Q: What does HSE06+D3 give for AuPS2 (Cm, monoclinic) (+0.8% uniaxial deformation along [001])?
A: The cell volume per atom is 22 A^3/atom.

Q: What does PET-MAD-S 1.6 (machine-learned potential) give for Cs4Na2PAs (P-6m2)?
A: The stiffness matrix element C44 is 11.15 GPa, the ν (Hill average) is 0.237, the longitudinal sound velocity v_l (polycrystalline) is 2.481 km s⁻¹, the transverse acoustic velocity v_T in polycrystalline form is 1.456 km s⁻¹ and the Debye temperature from elastic constants is 140.8 K.

Q: What does HSE give for CsKNaAs (P-3m1)?
A: The formation energy per atom is -0.4 eV atom⁻¹.

Task: estimate the HSE result for NiAuAgIn2 (P3m1, trigonal).
Answer: N(E) within ~0.2 eV of E_F 0.369 states/eV per atom